First-principles data

According to DFT (r2SCAN), the (110) surface of NiAu (space group P4/nmm) (8.0 Å film) (remark: doubtful) has a spin polarisation near the Fermi level of -64.23 %.
At the hybrid DFT (HSE06) level, a substitutional Ag impurity at the Pd site ($\mathrm{Ag_{Pd}}$) in δ-Pd$_{2}$Al$_{3}$ (space group P$\bar{3}$m1) (5.56% Ag doping) shows a density of states within about 0.4 eV of the Fermi level of 0.203 states/eV per atom.
According to r²SCAN+D3(BJ), monoclinic PdTa$_{2}$S$_{4}$Se$_{2}$ (space group C2/m) has a mean distance from Se to its 3 nearest neighbours of 2.564 Å.
According to HISS, TaMoCo5Al (space group Amm2) (remark: doubtful: the cell may not be fully relaxed) has a density of states within about 0.4 eV of the Fermi level of 0.434 states/eV per atom.